Computed values

Mn2FePb in P4/mmm / PBEsol / density: 10.65 g/cm³ / mean distance to the nearest neighbour: 2.710 Å / lattice constant a: 3.967 Å / lattice constant c: 3.694 Å / mean distance from the Pb site to its 14 nearest neighbours: 2.878 Å
In2GaAs2Bi in Cm / r2SCAN / density: 6.194 g/cm³ / mean distance to the nearest neighbour: 2.584 Å / lattice constant a: 14.48 Å / lattice constant b: 4.343 Å / lattice constant c: 6.191 Å / β of the conventional cell: 115.0 °